DFT results

At the DFT-r2SCAN level, ZrTi2In5 (space group I4/mmm) shows a C11 of 155 GPa, a C12 of 70.6 GPa, a C13 of 56.9 GPa, a C33 of 148 GPa, a C44 of 63.4 GPa and a C66 of 67.9 GPa.